First-principles data

Ti2SrBaO6 (space group #99), -1.5% biaxial strain in the (001) plane by AM05 → average electron effective mass 0.56 m_0
Janus SnSSe (space group #156) by PBE+D3 → average electron effective mass 0.36 m_0
γ-SnF2, +1.5% uniaxial strain along [001] by LDA → average electron effective mass 0.64 m_0
Zn3CdSe2Te2 (space group #6), -1.2% biaxial strain in the (001) plane by r2SCAN → average electron effective mass 0.11 m_0
Na2TaNbO6 (space group R3), +2% biaxial strain in the (0001) plane, other dimensions held by r2SCAN → average electron effective mass 0.78 m_0
LaLuO3 (space group R-3c) by PW91 (remark: doubtful) → average electron effective mass 4.52 m_0
anatase TiO2 (space group #141), +1.6% biaxial strain in the (100) plane by GFN1-xTB (tight binding) (remark: doubtful) → average electron effective mass 1.08 m_0; vs expt.: unstrained TiO2 (anatase, I41/amd): electron mass 1 m_e (single crystal)
Li4TaBiNb2O12 (space group R3), +3% uniaxial strain along [0001] by r2SCAN+D3(BJ) → average electron effective mass 2.38 m_0